Computed values

Compound	Space group	Theory	Remark	Magnetic moment [μB per atom]
VCoPt2	I4/mmm, #139	r2SCAN	the magnetic order is undecided	0.00
SrRu2O4	P2_1/m, #11	r2SCAN	the magnetic order is undecided	0.29
Li5GeS2	P-3m1, #164	r2SCANh	-	0.00
TaMoTe3I	Pmna, #53	r2SCAN+rVV10	-	0.00
Sc5Ni3	P4/ncc, #130	r2SCAN	the magnetic order is undecided	0.05
Ca3Y2Te6	C2/m, #12	r2SCAN+rVV10	-	0.00
MgBe3Te4	P-4m2, #115	r2SCAN+rVV10	-	0.00
cadmium orthoborate (Cd3(BO3)2)	R-3c, #167	r2SCAN	-	0.00
MoFe7As16	P2/m, #10	r2SCAN	the magnetic order is undecided	0.00
La3Pd20Ge6	Fm-3m, #225	PBEsol	-	0.00
Al7RuWSi15O42(O2)3	P1, #1	r2SCAN+rVV10	-	0.07
Mo2AlSi	Cmcm, #63	r2SCAN	-	0.00
Sr2Ca2GeTe2	Fdd2, #43	r2SCAN+rVV10	-	0.00
CsBa3Nb4O13	P4/mmm, #123	r2SCAN	-	0.00
NbGaAl2	I-4m2, #119	r2SCAN	-	0.00
Rb6Cu3MnTa2Se4S8	Fddd, #70	r2SCAN	the magnetic order is undecided	0.08
ZrV17B36	P6/mmm, #191	PBEsol	-	0.00
cadmium pyroniobate (Cd2Nb2O7)	Ima2, #46	r2SCAN	-	0.00
ZnV7O17	P-1, #2	r2SCAN	-	0.00
CdCoS2	Pna2_1, #33	r2SCAN+rVV10	-	0.00
Ca2Ni3	P-3m1, #164	r2SCAN+rVV10	the magnetic order is undecided	0.11
CsAuTlIn3	Cmcm, #63	r2SCAN+rVV10	-	0.00
magnesium indium sulfide (MgIn2S4)	I-42m, #121	HSE06	-	0.00
LiMgZrAl	F-43m, #216	r2SCAN	-	0.00
La2UO6	P212121	r2SCAN	-	0.00
TiVRe10N6	R3m, #160	r2SCAN	-	0.00
AgPH2S	P42/m	r2SCANh	-	0.00
Cs2Rh2Cu4As5	I4/mmm, #139	r2SCAN	-	0.00
Fe3Ga2	R-3m	r2SCAN	-	1.50
Pb3SnTe4	P4/mmm, #123	r2SCAN+rVV10	-	0.00
Nb5Ge4	Pnma, #62	r2SCAN	-	0.00
Cs2SnSe3	Pnma, #62	r2SCAN	-	0.00